With r2SCAN, we obtain for Ge (Fd-3m) with Ti on 3.12% of the Ge sites (1.4×10²¹ cm⁻³) (periodic array of neutral dopants, at the undoped r2SCAN lattice) (remark: not checked against measurements) a calculated change in the band gap from the dopants' lattice strain alone of -0.034 eV.